formula; symmetry; system; functional; remark; specific surface energy [J/m²]
LaYN₂; Pna2₁; (0 1 0)-oriented surface; r²SCAN; -; 1.08
VFePt₂; P4/mmm; (1 0 2)-oriented surface; r²SCAN; -; 2.05
TlNdS₂; R3̄m; (0001)-oriented surface, same facet, different termination; r2SCAN+rVV10; may be polar; 0.89
Mg3B2N4; Ccce; (112) surface; r²SCAN; -; 0.86